DFT results

Task: estimate the ωB97X-D3(BJ) result for the transition state of the gas-phase reaction HN(CH3)2 + SiCl(OSiH3)3 → HCl + Si(OSiH3)3(N(CH3)2) (singlet path, step 1 of 2; second reactant: a molecular model of a chloride; surface modeled: silica).
Answer: H-N distance (bond that the reaction breaks) 1.02 Å, H-N Mayer bond order (bond that the reaction breaks) 0.91, Si-Cl distance (bond that the reaction breaks) 2.31 Å, Si-Cl Mayer bond order (bond that the reaction breaks) 0.74, H-Cl distance (bond that the reaction forms) 2.30 Å and H-Cl Mayer bond order (bond that the reaction forms) 0.06

Task: estimate the ωB97X-D3(BJ) result for the reactant complex of the gas-phase reaction Mo(cyclo[CH2CHCHCHCHCHCH])(CO)2 + cyclo[NHSiH2NHSiH2] → MoH(cyclo[CH2CHCHCHCHCHCH])(cyclo[NSiH2NHSiH2])(CO)2 (singlet; second reactant: a molecular model of a silazane ring of two Si; surface modeled: silicon nitride).
Answer: H-N distance (bond that the reaction breaks) 1.00 Å, H-N Mayer bond order (bond that the reaction breaks) 0.94, Mo-H distance (bond that the reaction forms) 4.11 Å, Mo-H Mayer bond order (bond that the reaction forms) 0.00, Mo-N distance (bond that the reaction forms) 3.60 Å and Mo-N Mayer bond order (bond that the reaction forms) 0.00

Q: What does ωB97X-D3(BJ) give for the gas-phase reaction Mo(cyclo[CH2CHCHCHCHCHCH])(CO)2 + cyclo[NHSiH2NHSiH2] → MoH(cyclo[CH2CHCHCHCHCHCH])(cyclo[NSiH2NHSiH2])(CO)2 (second reactant: a molecular model of a silazane ring of two Si; surface modeled: silicon nitride)?
A: The H-N distance (broken bond, in the product) is 3.55 Å, the H-N Mayer bond order (broken bond, in the product) is 0.00, the Mo-H distance (new bond in the product) is 1.69 Å, the Mo-H Mayer bond order (new bond in the product) is 0.80, the Mo-N distance (new bond in the product) is 2.13 Å and the Mo-N Mayer bond order (new bond in the product) is 0.73.

Task: estimate the ωB97X-D3(BJ) result for the transition state of the gas-phase reaction Ru(C2H5)Cp(CO) + Si(NH2)4 → RuH(NHSi(NH2)3)(C2H5)Cp(CO) (singlet path; second reactant: a molecular model of an amino group; surface modeled: silicon nitride).
Answer: H-N distance (breaking bond) 1.66 Å, H-N Mayer bond order (breaking bond) 0.12, Ru-H distance (forming bond) 1.57 Å, Ru-H Mayer bond order (forming bond) 0.71, Ru-N distance (forming bond) 2.12 Å and Ru-N Mayer bond order (forming bond) 0.59